Simulation summary

When ScMgPd₁₄ (#123) is calculated with r2SCAN, the interband ε_2 at 3 eV is 13 and the interband ε_2 at 5 eV is 5.6.
We ran r2SCAN on LaYIr₂B₂N₂ (#99) and found that its interband ε_2 at 0.5 eV is 22, its interband ε_2 at 0.75 eV is 25, its interband ε_2 at 1 eV is 22, its interband ε_2 at 1.25 eV is 11, its interband ε_2 at 1.5 eV is 9.8 and its interband ε_2 at 2 eV is 9.5.
When Ho₄IrIn (#216) is calculated with r2SCAN, the interband ε_2 at 3 eV is 15 and the interband ε_2 at 5 eV is 8.7.
When La₂PI₂ (#164) is calculated with r2SCAN+rVV10, the interband ε_2 at 0.5 eV is 0.05, the interband ε_2 at 0.75 eV is 0.87, the interband ε_2 at 1 eV is 1.1, the interband ε_2 at 1.25 eV is 0.69, the interband ε_2 at 1.5 eV is 1.2 and the interband ε_2 at 2 eV is 2.5.
When Ag₂SnSb (#12) is calculated with r2SCAN, the interband ε_2 at 3 eV is 14 and the interband ε_2 at 5 eV is 4.3.
We ran r2SCAN on La₃Rh₂Ge₇ (#65) and found that its interband ε_2 at 3 eV is 13 and its interband ε_2 at 5 eV is 8.9.
We ran r2SCAN on V2MoMn3 (P4/mmm) and found that its interband ε_2 at 3 eV is 25 and its interband ε_2 at 5 eV is 12.
When ScPdAs (#62) is calculated with r2SCAN, the interband ε_2 at 3 eV is 16 and the interband ε_2 at 5 eV is 6.8.
When AgSn (#63) is calculated with r2SCAN, the interband ε_2 at 0.5 eV is 54, the interband ε_2 at 0.75 eV is 54, the interband ε_2 at 1 eV is 58, the interband ε_2 at 1.25 eV is 43, the interband ε_2 at 1.5 eV is 32 and the interband ε_2 at 2 eV is 20.
When AgTe₃ (#229) is calculated with r2SCAN+rVV10, the interband ε_2 at 0.5 eV is 73, the interband ε_2 at 0.75 eV is 76, the interband ε_2 at 1 eV is 29, the interband ε_2 at 1.25 eV is 14, the interband ε_2 at 1.5 eV is 7.8 and the interband ε_2 at 2 eV is 3.5.
We ran r2SCAN on ZrAl₅ (#65) and found that its interband ε_2 at 3 eV is 22 and its interband ε_2 at 5 eV is 9.2.
We ran r2SCAN on La₂Rh₅P₂ (#123) and found that its interband ε_2 at 3 eV is 10 and its interband ε_2 at 5 eV is 7.8.
When MgZr₂Pd₃ (#164) is calculated with r2SCAN, the interband ε_2 at 0.5 eV is 120, the interband ε_2 at 0.75 eV is 46, the interband ε_2 at 1 eV is 26, the interband ε_2 at 1.25 eV is 15, the interband ε_2 at 1.5 eV is 11 and the interband ε_2 at 2 eV is 9.9.
When Ba₆IrPt₂ (#148) is calculated with r2SCAN, the interband ε_2 at 0.5 eV is 35, the interband ε_2 at 0.75 eV is 19, the interband ε_2 at 1 eV is 17, the interband ε_2 at 1.25 eV is 9.8, the interband ε_2 at 1.5 eV is 12 and the interband ε_2 at 2 eV is 9.2.
When Ta₃WRu₂ (#123) is calculated with r2SCAN, the interband ε_2 at 0.5 eV is 62, the interband ε_2 at 0.75 eV is 41, the interband ε_2 at 1 eV is 35, the interband ε_2 at 1.25 eV is 32, the interband ε_2 at 1.5 eV is 31 and the interband ε_2 at 2 eV is 36.
When WMo₂ (#164) is calculated with r2SCAN, the interband ε_2 at 0.5 eV is 18, the interband ε_2 at 0.75 eV is 23, the interband ε_2 at 1 eV is 21, the interband ε_2 at 1.25 eV is 18, the interband ε_2 at 1.5 eV is 21 and the interband ε_2 at 2 eV is 28.
We ran r2SCAN on Sr2Ag3ZnGe4 (P-4m2) and found that its interband ε_2 at 3 eV is 12 and its interband ε_2 at 5 eV is 6.0.
When Ag5Au3 (I-4m2) is calculated with r2SCAN, the interband ε_2 at 0.5 eV is 75, the interband ε_2 at 0.75 eV is 31, the interband ε_2 at 1 eV is 11, the interband ε_2 at 1.25 eV is 5.0, the interband ε_2 at 1.5 eV is 2.8 and the interband ε_2 at 2 eV is 1.2.
We ran r2SCAN on BaRu₂C₂ (#70) and found that its interband ε_2 at 3 eV is 14 and its interband ε_2 at 5 eV is 7.7.
When IrIn (#12) is calculated with r2SCAN, the interband ε_2 at 0.5 eV is 71, the interband ε_2 at 0.75 eV is 44, the interband ε_2 at 1 eV is 35, the interband ε_2 at 1.25 eV is 24, the interband ε_2 at 1.5 eV is 22 and the interband ε_2 at 2 eV is 18.
We ran r2SCAN on Sr₄Cu₃Zn (#25) and found that its interband ε_2 at 3 eV is 4.1 and its interband ε_2 at 5 eV is 2.1.
We ran r2SCAN on TiPt5Si (P4/mmm) and found that its interband ε_2 at 3 eV is 28 and its interband ε_2 at 5 eV is 8.3.
We ran r2SCAN+rVV10 on BaGe₂Te₄ (#87) and found that its interband ε_2 at 3 eV is 10 and its interband ε_2 at 5 eV is 11.
We ran r2SCAN on LaAuSn2 (P21/m) and found that its interband ε_2 at 0.5 eV is 45, its interband ε_2 at 0.75 eV is 35, its interband ε_2 at 1 eV is 36, its interband ε_2 at 1.25 eV is 35, its interband ε_2 at 1.5 eV is 28 and its interband ε_2 at 2 eV is 24.